First-principles data

1. 3C-SiC (space group F4̄3m), P_C, 1 of 27 replaced: MS2 (remark: doubtful) net μ_spin per cell 0.322 μ_B, largest local magnetic moment (spin contribution) 0.002 μ_B
2. Ag₆Sc₃Na₃As₄P₂ (space group P321), neutral Ag_As (next to 6 Ag and 3 Na), periodic cell with 36 atoms: DFT-PBE (remark: doubtful) net μ_spin per cell 0.139 μ_B, largest local magnetic moment (spin contribution) 0.014 μ_B
3. α-PbO2-type SnO₂ (space group Pbcn), In_Sn, 1 of 8 replaced: DFT (r2SCAN) net μ_spin per cell 1 μ_B, largest local magnetic moment (spin contribution) 0.139 μ_B
4. Ti₃HfO₈ (space group Cm), Nb_Ti (site 1 of 3), dopant: Nb, 16.7%: DFT-PBE (remark: doubtful) net μ_spin per cell 0.323 μ_B, largest local magnetic moment (spin contribution) 0.045 μ_B
5. VTiTe₄, Sb_Te (next to 1 Ti and 2 V) in a sheet, 1 of 24 replaced: DFT-PBEsol (remark: doubtful) net μ_spin per cell 7.748 μ_B
6. ScLuSi₂O₇ (space group C2), P_O (site 3 of 4), 1 of 21 replaced: DFT-PBE net μ_spin per cell 1 μ_B, largest local magnetic moment (spin contribution) 0.795 μ_B
7. Sn₄S₇Se (space group Cm), As_S (site 3 of 7), dopant: As, 7.14%: rev-vdW-DF2 (remark: doubtful: the moment doesn't fit the electron count, so bands are partly filled on this k-mesh) net μ_spin per cell 0.764 μ_B, largest local magnetic moment (spin contribution) 0.146 μ_B
8. Hf2ZrS2Se4 (space group P3m1), As substituting for Se (site 3 of 4), 1 in 16: DFT-PBE (remark: doubtful: the moment doesn't fit the electron count, so bands are partly filled on this k-mesh) net μ_spin per cell 0.622 μ_B, largest local magnetic moment (spin contribution) 0.209 μ_B
9. GeSi4 (space group C2/m), neutral Si vacancy (site 2 of 4), 30-atom cell: DFT-PBE (remark: doubtful) net μ_spin per cell 0.371 μ_B, largest local magnetic moment (spin contribution) 0.056 μ_B
10. zinc-blende GaN (space group F4̄3m), neutral V_Ga, periodic cell with 32 atoms: DFT (LDA) net μ_spin per cell 3 μ_B, largest local magnetic moment (spin contribution) 0.430 μ_B
11. bronze-phase TiO₂, N_O (site 3 of 4), dopant: N, 12.5%: DFT-PBE net μ_spin per cell 1 μ_B, largest local magnetic moment (spin contribution) 0.541 μ_B
12. zinc-blende InN, Mn_In, 1 of 16 replaced: DFT-PBEsol net μ_spin per cell 3.928 μ_B, largest local magnetic moment (spin contribution) 3.167 μ_B